1. Zn3CoTe5 (P3): r²SCAN+rVV10 energy above competing phases 42 meV/atom, cohesive energy 2.88 eV/atom
2. Ni3PdSb3 (R-3m, rhombohedral): r²SCAN+rVV10 energy above competing phases 25 meV/atom